Simulation summary

Crystal, System, Method, Remark, Result
manganese solute at the Σ3[1-10](111) symmetrical tilt grain boundary in body-centered cubic molybdenum, "substitutional at the most compressed Mo site, one solute per 0.69 nm²", r²SCAN, this method missed its lab check, segregation energy from a substitutional site in bulk Mo (negative if bound) -0.56 eV
Ti atom at the Mo/Ta coincidence interface with Mo(110) ∥ bcc Ta(110), "1 solute per 0.63 nm², 9:8 surface unit cell match, twist angle 19.5°, Ta strain 1.1% and 1.1%", GGA-PBEsol, "not checked against measurements; an idealized interface, with no sites tried inside the Ta; an atom of the conductor has entered the other material", segregation energy from a substitutional site in bulk Mo (negative if bound) (most stable site) 0.12 eV
interfacial W in the Mo(110)/N-TiN(111) coincidence interface (N-terminated TiN), "1 solute per 0.98 nm², 14:13 surface unit cell match, twist angle 0.8°, TiN strain 0.2% and -2.7%", r²SCAN, "not checked against measurements; an idealized interface, with no sites tried inside the TiN", segregation energy from a substitutional site in bulk Mo (negative if bound) (most stable site) 0.01 eV
Si at the coincidence interface of Mo(110) with Ta-terminated WC-type TaN(0001), "one solute atom per 1.05 nm², matched at 15:14 surface cells, rotated by 0.4°, TaN strained by 1.4% and -0.7%", r²SCAN, "not checked against measurements; an idealized interface, with no sites tried inside the TaN", segregation energy from a substitutional site in bulk Mo (negative if bound) (most stable site) -0.39 eV
Ag at the Mo(110)/α-Al2O3(0001) coincidence interface with Al-terminated α-Al2O3, "most stable interstitial site, 0.77 nm² per solute atom, 11:4 coincidence of surface unit cells, 7.1° in-plane rotation, strain in Al2O3 of 2.4% and -3.9%", r²SCAN, "not checked against measurements; an idealized interface, with no sites tried inside the Al2O3; the cell's two interfaces act on each other across the thin layer", segregation energy from a substitutional site in bulk Mo (negative if bound) -1.17 eV
sulfur at the coincidence-lattice interface between Mo(110) and the Si-terminated (111) face of cubic 3C-SiC, "1 solute per 0.84 nm², 6:5 surface unit cell match, twist angle 19.5°, SiC strain 2.3% and 0.2%", RPBE, "not checked against measurements; an idealized interface, with no sites tried inside the SiC", segregation energy from a substitutional site in bulk Mo (negative if bound) (most stable site) -1.78 eV
S at the Mo(110)/β-Si3N4(0001) coincidence interface, "substitutional solute on the Mo sublattice at 1.2 Å from the interfacial plane, 1.05 nm² per solute, 15:2 supercell matching, rotation 19.5°, in-plane strain in Si3N4 of 3.6% and 1.5%", r²SCAN, "not checked against measurements; an idealized interface, with no sites tried inside the Si3N4", segregation energy from a substitutional site in bulk Mo (negative if bound) -1.78 eV